First-principles data

We ran DFT-PBEsol on zirconium titanate (No. 65) and found that its V/N is 11.5 Å³ per atom.